Task: estimate the DFT-r2SCAN result for AlGa₃Si₂O₁₀ (Cm, no. 8).
Answer: calculated density 4.785 g/cm^3, mean nearest-neighbour distance 1.799 Å, a 9.558 Å, b 3.539 Å, unit-cell parameter c 9.282 Å and interaxial angle β in the conventional cell 90.74 deg

Task: estimate the PET-MAD-S 1.6 (machine-learned potential) result for Cs₃K₃H₄F₂ (C2, no. 5).
Answer: V/N 25.7 A^3/atom

Task: estimate the MS2 result for Al substituting for Si (site 3 of 3) in Si7CGe6 (R3) (1 in 14).
Answer: calculated largest energy gap near the Fermi level 0.779 eV and calculated gap between the highest occupied and lowest unoccupied levels 0.000 eV

Task: estimate the DFT-PBEsol result for In₂SnSe (I-42d, no. 122).
Answer: calculated E_gap 0.00 eV

Task: estimate the MS1 result for the (010) face of SrScCuTe₃ (P2₁/m, no. 11) (thickness t = 6.3 Å).
Answer: ionization potential 4.40 eV

Task: estimate the DFT-HSE06 result for CeZnPO (R-3m).
Answer: maximum local spin moment 0.887 μ_B

Task: estimate the DFT-r2SCAN result for a nanosheet of titanium diselenide (R-3m, no. 166) (2-layer slab) (remark: doubtful).
Answer: work function Φ 5.44 eV

Task: estimate the DFT-HSE06 result for the (10-11) face of trigonal lithium hexafluorozirconate (thickness t = 9.5 Å).
Answer: calculated minimum direct energy gap 8.566 eV

Q: What does PET-OMat-S (machine-learned potential) give for V₈Mo₃WNi₄ (I4/mmm, no. 139)?
A: The formation energy from the elements is -0.06 eV atom⁻¹.

Task: estimate the DFT (LDA) result for Hf₂In₄Ga (P4/mbm, no. 127).
Answer: mean density of states in a window of roughly ±0.4 eV centred on E_F 0.479 states/eV per atom

Task: estimate the HISS result for the (100) face of Sr₂ZnPAs (P2₁/m, no. 11) (thickness t = 14.1 Å).
Answer: ionization potential 3.55 eV

Q: What does DFT-r2SCAN give for Ca substituting for Sr in Sr2Pd4InAs3 (C222) (1 in 6)?
A: The mean density of states in a window of roughly ±0.4 eV centred on E_F is 0.510 states/eV per atom.

Q: What does DFT-r2SCAN give for Bi substituting for Se in CuGa2AsSe2 (I-4m2) (1 in 10)?
A: The a is 3.981 Å, the unit-cell parameter c is 17.14 Å, the average distance from the dopant site to its 4 nearest neighbors is 2.654 Å and the lattice volume change on a per-atom basis is 2.240 %.

Task: estimate the HSE12 result for the (10-10) surface of Au2Cu3InSn6 (P-3m1) (7.4 Å film) (remark: doubtful).
Answer: mean density of states in a window of roughly ±0.2 eV centred on E_F 0.271 states/eV per atom

Task: estimate the DFT-r2SCAN result for SrPtAl₃ (Fmm2, no. 42).
Answer: calculated E_gap 0.00 eV

Q: What does HSE06+D3 give for ordered MoS₁.₅Se₀.₅ (P1, no. 1)?
A: The calculated density is 5.563 g/cm^3, the mean nearest-neighbour distance is 2.399 Å and the mean interatomic distance between selenium and its 3 nearest neighbouring atoms is 2.503 Å.

Task: estimate the DFT-r2SCAN result for the (010) surface of NbVMo2B4 (Amm2) (6.3 Å film).
Answer: mean density of states in a window of roughly ±0.2 eV centred on E_F 0.594 states/eV per atom

Q: What does DFT-HSE06 give for the (100) face of CaInO₂Cl (C2/m, no. 12) (thickness t = 21.6 Å)?
A: The γ_surf is 0.75 J/m².

Task: estimate the DFT-r2SCAN result for the (001) surface of Pt2NiCu3 (I41/amd) (11.0 Å film).
Answer: mean density of states in a window of roughly ±0.2 eV centred on E_F 0.963 states/eV per atom

Q: What does vdW-DF3-opt1 give for a neutral Cu self-interstitial in IrCuB (Fdd2, no. 43) (24-atom host supercell, chemical potentials taken from the elemental phases) (remark: doubtful: it includes the strain energy of another functional's geometry)?
A: The energy of formation is 1.38 eV.

Task: estimate the DFT-PBEsol result for a neutral N vacancy defect (next to 3 Mg, 2 Ta and 1 Ti) in Mg₄Ta₃TiN₈ (R-3m, no. 166) (32-atom host supercell, chemical potentials taken from the elemental phases).
Answer: energy of formation 3.31 eV

Q: What does HISS give for Mo replacing Ta in Ti₃TaRu₂ (P4/mmm, no. 123) (sublattice concentration 1/4)?
A: The mean density of states in a window of roughly ±0.4 eV centred on E_F is 0.452 states/eV per atom.

Task: estimate the SOGGA result for Ni3Pd3AgBi (Amm2).
Answer: magnetic moment per atom 0.11 μ_B/atom

Task: estimate the DFT-PBEsol result for the (10-10) face of Ba₂TiMnSe₆ (P-3m1, no. 164) (thickness t = 6.0 Å) (remark: not the ground state).
Answer: work function Φ 3.98 eV

Q: What does MACE-MPA-0 (machine-learned potential) give for a neutral Rh vacancy defect (site 2 of 4) in Rh₄Cu₂B₃ (Amm2, no. 38) (36-atom host supercell, chemical potentials taken from the elemental phases)?
A: The energy of formation is 2.11 eV.

Task: estimate the DFT-r2SCAN result for BaAl₄O₇ (Pmn2₁, no. 31).
Answer: a 12.83 Å, b 5.149 Å and unit-cell parameter c 4.900 Å

Q: What does r²SCAN+SOC give for Nb replacing Ti in TiCoAl (I4mm, no. 107) (sublattice concentration 1/9)?
A: The substitutional energy is 0.29 eV.

Task: estimate the vdW-DF3-opt2 result for the (100) surface of MgPb2SSe2 (Imm2) (4.1 Å film).
Answer: calculated minimum direct energy gap 1.855 eV

Task: estimate the vdW-DF-C09 result for Cu₂Al₃ (P-3m1, no. 164).
Answer: mean density of states in a window of roughly ±0.4 eV centred on E_F 0.269 states/eV per atom

Task: estimate the vdW-DF result for the (100) face of Sr₂Mn₃As₂O₂ (I4/mmm, no. 139) (thickness t = 7.8 Å) (remark: doubtful: it includes the strain energy of another functional's geometry).
Answer: γ_surf 1.01 J/m²

Task: estimate the DFT-PBEsol result for InPd₄BiSb₂ (Imm2, no. 44).
Answer: V/N 20.4 A^3/atom

Q: What does DFT-PBEsol give for BaSrSn2F12 (R-3m)?
A: The formation energy from the elements is -3.07 eV atom⁻¹.